According to detailed balance with unit sticking on r2SCAN+rVV10//rev-vdW-DF2, Ti(CH3CH(CH3)O)4 adsorbed on Si-terminated C49-TiSi2(021) (axes a < c < b) (remark: the same calculation in rev-vdW-DF2 missed its lab check on binding energies) has a log10 k_des (s⁻¹) at 200 °C of -0.4, a log10 k_des (s⁻¹) at 300 °C of 3.4 and a log10 k_des (s⁻¹) at 400 °C of 6.0. At the detailed balance with unit sticking on r2SCAN+rVV10//rev-vdW-DF2 level, C2H6* on Al-terminated Al3Ta(110) (remark: the same calculation in rev-vdW-DF2 missed its lab check on binding energies) shows a log10 k_des (s⁻¹) at 200 °C of 12.0, a log10 k_des (s⁻¹) at 300 °C of 12.2 and a log10 k_des (s⁻¹) at 400 °C of 12.3. According to detailed balance with unit sticking on RPBE//rev-vdW-DF2, Al(N(CH3)2)Br2(ads) on Al3Ti(110) with outermost Al layer (remark: the same calculation in rev-vdW-DF2 missed its lab check on binding energies) has a log10 k_des (s⁻¹) at 200 °C of 5.1, a log10 k_des (s⁻¹) at 300 °C of 7.4 and a log10 k_des (s⁻¹) at 400 °C of 8.9. At the detailed balance with unit sticking on r2SCAN+rVV10//rev-vdW-DF2 level, Al(CH3CH(CH2)CH3)I2 adsorbed on Al-terminated θ-CuAl2(001) (remark: the same calculation in rev-vdW-DF2 missed its lab check on binding energies) shows a log10 k_des (s⁻¹) at 200 °C of -3.2, a log10 k_des (s⁻¹) at 300 °C of 0.5 and a log10 k_des (s⁻¹) at 400 °C of 3.1.